Computed values

Crystal	System	Theory	Remark	Quadrupole coupling C_Q of ¹⁷O [MHz]
InGaZnO4 in the amorphous phase	O atom (bonded to 2 In and 1 Ga; 2.64 Å from the defect) at interstitial H (charge -1; as H on metal; nearest metals Ga at 1.8 Å, In at 1.9 Å, Ga at 2.7 Å, Zn at 3.0 Å and In at 3.1 Å)	HSE06 on r2SCAN geometries	such values missed their lab check; a learned potential made the glass; usually not the lowest form at this charge	4.46